Simulation summary

HSE06-D3(BJ)//r²SCAN+rVV10 gives the reaction O-H* + MoO2Cl2 → O-MoO2Cl* + HCl at a full inhibitor layer of (3-aminopropyl)triethoxysilane (bound by APTES + H* → SiC7H18NO2* + C2H6O; 1.4 per nm²) on a-SiO$_2$ with a surface OH coverage of 4.1 per nm² (supercell area of 1.45 nm²) (remark: not checked against measurements; an unconfirmed saddle; one patch of a glass that a learned potential made; the slab has a lower form) a transition-state level, with the zero of energy at the separated reactants of 0.06 eV and a reaction barrier from the adsorbed state of 1.15 eV. rev-vdW-DF2//r²SCAN+rVV10 predicts that the reaction O-H* + Ru(EtCp)2 → O-Ru(EtCp)* + EtCpH (Ru(EtCp)2 = bis(ethylcyclopentadienyl)ruthenium) at a full inhibitor layer of butanethiol (bound by BuSH + OH* → C4H9S* + H2O; 3.3 per nm²) on amorphous HfO2 with 6.7 OH per nm² (1.19 nm² cell) (remark: not checked against measurements; from a constrained structure, not a true saddle; one patch of a glass that a learned potential made) has a transition-state level, with the zero of energy at the separated reactants of 1.03 eV, a reaction barrier from the adsorbed state of 1.72 eV and a ΔE$_{TS}$, inhibited minus uninhibited surface, each at its best site of 0.21 eV. PBE0-D3(BJ) on r²SCAN+rVV10 geometries gives the reaction Si-CH3 + NH3 → Si-NH2 + CH4 of one molecule with one Si-CH3 bond in hydrogenated amorphous silicon carbonitride (SiCN:H) with 39% H (modelled as Si36N22C28H54) (at one 1.85 Å bond picked for a low product, with the attacked Si bonded to 2 N and 2 C, and the leaving C to 3 H and 1 Si at angles of 108°, 110° and 114° to the bond) (remark: barely checked against measurements; the glass is a bond-switching model; probably about 0.2 eV too low, to judge by coupled cluster on molecules) a transition-state energy relative to the gas-phase molecule and pristine glass of 3.36 eV and an activation energy E$_a$ from the lowest-energy pre-reaction state at the bond of 3.68 eV. ωB97M-V//r²SCAN+rVV10 predicts that the reaction O-H* + HfCl4 → O-HfCl3* + HCl at a full inhibitor layer of ethanol (bound by EtOH + OH* → C2H5O* + H2O; 4.7 per nm²), less one molecule per cell, on a-Ta$_2$O$_5$ with a surface OH coverage of 4.7 per nm² (supercell area of 1.27 nm²) (remark: not checked against measurements; one patch of a glass that a learned potential made; the slab has a lower form) has a transition-state level, with the zero of energy at the separated reactants of -1.18 eV, a reaction barrier from the adsorbed state of 0.37 eV, a ΔE$_{TS}$, inhibited minus uninhibited surface, each at its best site of 0.19 eV, a reaction energy with the products still adsorbed, referenced to the separated reactants of -1.69 eV and an overall energy change of reaction from isolated reactants to isolated products of -1.70 eV. HSE06-D3(BJ)//r²SCAN+rVV10 gives the reaction O-[C4H12NSi]* + Hf(NMe2)4 → O-Hf(NMe2)3* + [C4H12NSi]NMe2* (Hf(NMe2)4 = tetrakis(dimethylamido)hafnium) at a full inhibitor layer of bis(dimethylamino)dimethylsilane (bound by SiMe2(NMe2)2 + H* → SiC4H12N* + C2H7N; 2.3 per nm²), less one molecule per cell, on hydroxylated monoclinic ZrO$_2$(-111) with 4.5 bridging OH nm⁻² (supercell area of 1.33 nm²) (remark: not checked against measurements; an unconfirmed saddle) a transition-state level, with the zero of energy at the separated reactants of 1.80 eV and a reaction barrier from the adsorbed state of 3.90 eV. HSE06-D3(BJ)//r²SCAN+rVV10 gives the reaction [C6H4N3]* + MoO2Cl2 → Cl* + [C6H4N3]MoO2Cl at a full inhibitor layer of benzotriazole (bound by benzotriazole + NH2* → C6H4N3* + NH3; 3.4 per nm²), less one molecule per cell, on amorphous Si3N4 with 4.3 NH2 and 4.3 NH per nm² (1.16 nm² cell) (remark: not checked against measurements; from a constrained structure, not a true saddle; its edge-sharing tetrahedra may be unusually reactive; one patch of a glass that a learned potential made; the slab has a lower form) a transition-state level, with the zero of energy at the separated reactants of -0.24 eV and a reaction barrier from the adsorbed state of 1.16 eV. HSE06-D3(BJ)//r²SCAN+rVV10 gives the reaction O-H* + MoO2Cl2 → O-MoO2Cl* + HCl at a full inhibitor layer of acetic acid (bound by AcOH + OH* → C2H3O2* + H2O; 5.7 per nm²), less one molecule per cell, on native oxide of Co metal (wurtzite CoO(0001) model, 5.7 bridging OH groups per nm²) (supercell area of 1.40 nm²) (remark: not checked against measurements; a higher saddle may lie on the way) a transition-state level, with the zero of energy at the separated reactants of -0.94 eV, a reaction barrier from the adsorbed state of 0.83 eV and a ΔE$_{TS}$, inhibited minus uninhibited surface, each at its best site of 0.58 eV. r²SCAN+rVV10 gives the reaction [C2H5O]* + MoCl5 → Cl* + [C2H5O]MoCl4 at a full inhibitor layer of ethanol (bound by EtOH → C2H5O* + ½ H2; 6.7 per nm²) on clean TiN(100) (supercell area of 1.78 nm²) (remark: not checked against measurements; from a constrained structure, not a true saddle) a transition-state level, with the zero of energy at the separated reactants of 0.07 eV.